crystal	symmetry	functional	Drude plasma frequency [eV]	root-mean-square Fermi velocity [×10⁵ m/s]	product of electrical resistivity ρ and carrier mean free path λ [×10⁻¹⁶ Ω m²]	minimum plasma frequency [eV]	largest intraband plasma frequency [eV]	figure of merit ρλ along the optimal transport axis [×10⁻¹⁶ Ω m²]
monoclinic Zn₁₁CuNb	C2/m, #12	r2SCAN	4.31	6.45	19.3	3.89	4.87	15.3
tetragonal Zn₂Ru₂LaB	P4/mmm, #123	r2SCAN	3.20	3.84	20.6	3.15	3.30	19.8
monoclinic TiSbS₄	C2/m, #12	r2SCAN+rVV10	2.86	4.48	30.3	0.96	4.07	17.5
tetragonal Au₅As	P4/mmm, #123	r2SCAN	7.25	11.3	11.1	7.09	7.56	11.0